DFT results

K$_{2}$InH$_{5}$ in P4/mmm by N12 -> Debye temperature (elastic) 268.8 K
SrNiZnGa in R3m by DFT (PBEsol) -> Debye temperature (elastic) 257.2 K
Na$_{2}$HgSiSe$_{4}$ in I$\bar{4}$2m by HISS -> Debye temperature (elastic) 180.9 K
HfNb2TaC4 in Pmm2 by DFT (PBEsol) -> Debye temperature (elastic) 658.4 K
MgThN$_{2}$ in Pmmn by rVV10+SOC -> Debye temperature (elastic) 353.1 K
chalcopyrite LiInS$_{2}$ by DFT (PBEsol) -> Debye temperature (elastic) 256.0 K
Ag$_{2}$GaScS$_{4}$ in I$\bar{4}$ by DFT (PBEsol) -> Debye temperature (elastic) 210.2 K
Ti$_{2}$Ga$_{3}$N$_{5}$ in Imm2 by r2SCAN meta-GGA -> Debye temperature (elastic) 587.6 K